Nb₃W₂ (#139) was studied in HSE06, where its incompressibility equals 233 GPa.
In₅N₄Sb (#160) was studied in MACE-MPA-0 (machine-learned potential), where its incompressibility equals 52 GPa.
Within PBEsol, ScTi3N4 (P63/mmc) is found to have an incompressibility of 275 GPa.
Within PET-MAD-S 1.6 (machine-learned potential), LuGe₃ (#63) (with the lattice vectors of TiGe₃) is found to have an incompressibility of 160 GPa.
Within PET-MAD-S 1.6 (machine-learned potential), Ti₅Zn₂Al (#139) is found to have an incompressibility of 107 GPa.
MoCu3Se4 (P-43m) was studied in PBEsol, where its incompressibility equals 36 GPa.
Sc₅RhCu₄ (#123) was studied in PET-OMAD-S (machine-learned potential), where its incompressibility equals 98 GPa.
Within r2SCAN, L12 AgCu₃ (#221) is found to have an incompressibility of 143 GPa.